Task: estimate the r2SCAN result for H_i in the interfacial region of GeO<sub>2</sub> on Ge(001) (4.2 Å into the Ge from interface 1, bonded to 2 Ge at charge +1, bonded to 1 Ge at charge -1) (remark: one site in one model; a metastable level in HSE06; its rebonding leaves an atom further out short of a bond; the same calculation in HSE06 missed its lab check).
Answer: energy of the 0/-1 charge transition level above the valence-band maximum of germanium 0.23 eV